At the ωB97M-V/C-PCM//B3LYP-D4 level, the reaction in water with reactants CH$_{3}$COOH and SiF$_{3}$(OSiH$_{3}$) and products SiF$_{3}$(OC(O)(CH$_{3}$)) and SiH$_{3}$(OH) (non-ionized species at 1 mol·L⁻¹ in pure water, solvent not modeled explicitly) (remark: checked against only a few measurements) shows a reaction Gibbs energy Δ$_{r}$G at 25 °C of 42.1 kJ mol⁻¹. According to LC-ωPBE-D3(BJ)/SMD//B3LYP-D4, the aq. reaction producing SiHF(NH$_{2}$)$_{2}$ + H$_{2}$ from HF + SiH$_{2}$(NH$_{2}$)$_{2}$ (non-ionized species at 1 mol·L⁻¹ in pure water, solvent not modeled explicitly) (remark: checked against only a few measurements; the continuum hydrates HF too weakly) has a reaction Gibbs energy Δ$_{r}$G at 25 °C of -127.2 kJ mol⁻¹. At the DLPNO-CCSD(T)/CBS//B3LYP-D4 plus ωB97M-V/SMD solvation level, the aq. reaction producing ZnBr(OH)(H$_{2}$O)$_{2}$ + SeH$_{2}$ from HBr + Zn(OH)(SeH)(H$_{2}$O)$_{2}$ (non-ionized species at 1 mol·L⁻¹ in pure water, solvent not modeled explicitly) (remark: checked against only a few measurements) shows a reaction Gibbs energy Δ$_{r}$G at 25 °C of -55.0 kJ mol⁻¹. At the DLPNO-CCSD(T)/CBS//B3LYP-D4 plus ωB97M-V/SMD solvation level, the aq. reaction producing SiHF$_{3}$ + SiF$_{3}$(OH) from SiF$_{3}$(SiF$_{3}$) + H$_{2}$O (non-ionized species at 1 mol·L⁻¹ in pure water, solvent not modeled explicitly) (remark: checked against only a few measurements) shows a reaction Gibbs energy Δ$_{r}$G at 25 °C of -155.6 kJ mol⁻¹. According to r²SCAN-D4/SMD//B3LYP-D4, the aq. reaction producing SiH$_{3}$(OH) + GeF$_{2}$(OH)$_{2}$ from H$_{2}$O + GeF$_{2}$(OH)(OSiH$_{3}$) (non-ionized species at 1 mol·L⁻¹ in pure water, solvent not modeled explicitly) (remark: checked against only a few measurements) has a reaction Gibbs energy Δ$_{r}$G at 25 °C of -8.3 kJ mol⁻¹. At the LC-ωPBE-D3(BJ)/SMD//B3LYP-D4 level, the aqueous reaction H3PO4 + Sc(OH)2(OScCl2(H2O))(H2O) → ScCl2(OP(O)(OH)2)(H2O) + Sc(OH)3(H2O) (non-ionized species at 1 mol·L⁻¹ in pure water, solvent not modeled explicitly) (remark: checked against only a few measurements) shows a reaction Gibbs energy Δ$_{r}$G at 25 °C of 8.7 kJ mol⁻¹. According to r²SCAN-D4/SMD//B3LYP-D4, the aq. reaction producing SnF$_{3}$(OH) + Sn(OH)$_{4}$ from H$_{2}$O + Sn(OH)$_{3}$(OSnF$_{3}$) (non-ionized species at 1 mol·L⁻¹ in pure water, solvent not modeled explicitly) (remark: checked against only a few measurements) has a reaction Gibbs energy Δ$_{r}$G at 25 °C of -9.8 kJ mol⁻¹. At the ωB97M-V/SMD//B3LYP-D4 level, HCl + Sc(OH)$_{2}$(NHScF(OH)(H$_{2}$O))(H$_{2}$O) → Sc(OH)$_{2}$(NH$_{2}$)(H$_{2}$O) + ScFCl(OH)(H$_{2}$O) in aqueous solution (non-ionized species at 1 mol·L⁻¹ in pure water, solvent not modeled explicitly) (remark: checked against only a few measurements) shows a reaction Gibbs energy Δ$_{r}$G at 25 °C of -113.4 kJ mol⁻¹ and a reaction energy (electronic, no ZPE or thermal corrections) of -105.4 kJ mol⁻¹. At the DLPNO-CCSD(T)/CBS//B3LYP-D4 plus ωB97M-V/SMD solvation level, the aq. reaction producing TiF$_{4}$ + Ti(OH)$_{3}$(NH$_{2}$) from HF + Ti(OH)$_{3}$(NHTiF$_{3}$) (non-ionized species at 1 mol·L⁻¹ in pure water, solvent not modeled explicitly) (remark: checked against only a few measurements; the continuum hydrates HF too weakly) shows a reaction Gibbs energy Δ$_{r}$G at 25 °C of -123.9 kJ mol⁻¹. At the ωB97M-V/C-PCM//B3LYP-D4 level, the reaction HF + Si(NH$_{2}$)$_{3}$(OSi(OH)$_{3}$) → Si(OH)(NH$_{2}$)$_{3}$ + SiF(OH)$_{3}$ in aqueous solution (non-ionized species at 1 mol·L⁻¹ in pure water, solvent not modeled explicitly) (remark: checked against only a few measurements) shows a reaction Gibbs energy Δ$_{r}$G at 25 °C of -26.4 kJ mol⁻¹. At the r²SCAN-D4/SMD//B3LYP-D4 level, the step SiF$_{3}$(N(CH$_{3}$)$_{2}$) + HF → CH$_{3}$(NHCH$_{3}$) + SiF$_{4}$ in aqueous medium (non-ionized species at 1 mol·L⁻¹ in pure water, solvent not modeled explicitly) (remark: checked against only a few measurements; the continuum hydrates HF too weakly) shows a reaction Gibbs energy Δ$_{r}$G at 25 °C of -66.9 kJ mol⁻¹. According to ωB97M-V/SMD//B3LYP-D4, the aqueous reaction HF + H16Ge10O (SMILES [OH][Ge]12[GeH2][GeH]3[GeH2][GeH]([GeH2][GeH]([GeH2]3)[GeH2]1)[GeH2]2) → H17FGe10O (SMILES [OH][Ge]1([F])[GeH2][GeH]2[GeH2][GeH]([GeH3])[GeH2][GeH]([GeH2]2)[GeH2]1) (non-ionized species at 1 mol·L⁻¹ in pure water, solvent not modeled explicitly) (remark: checked against only a few measurements; the continuum hydrates HF too weakly) has a reaction Gibbs energy Δ$_{r}$G at 25 °C of -13.9 kJ mol⁻¹ and a reaction energy (electronic, no ZPE or thermal corrections) of -41.8 kJ mol⁻¹.